Simulation summary

interstitial H at the interfaces of Si3N4 on both polar surfaces of GaN, 4.9 Å into GaN from interface 2, N face (000-1) of GaN against Si3N4, bonded to 1 N at charge +1 and to 3 Ga at charge -1 by TASK (remark: one site in one model; one charge is only metastable; the same calculation in HSE06 missed its lab check) -> thermodynamic charge transition level ε(+1/0) referenced to the GaN valence band maximum 4.04 eV
C_N near the Al2O3/GaN(0001) interface, d = 1.5 Å into GaN, interface 1: Ga-polar GaN(0001)/Al2O3 by HISS (remark: one site in one model; a metastable level in HSE06; the same calculation in HSE06 missed its lab check) -> thermodynamic charge transition level ε(+1/0) referenced to the GaN valence band maximum 0.79 eV, thermodynamic charge transition level ε(0/-1) referenced to the GaN valence band maximum 1.10 eV
Ga dangling bond with N_3 back-bonding and an added Br, near the SiO2/GaN interface on the polar faces, d = 0.7 Å into GaN, interface 1: Ga-polar GaN(0001)/SiO2 by HSE06 (remark: one site in one model; a metastable level; a lower structure may be missing; the passivant also bonds to other atoms; a nearby site is lower; a lower state of another sort isn't counted; this method missed its lab check) -> thermodynamic charge transition level ε(+2/+1) referenced to the GaN valence band maximum 0.72 eV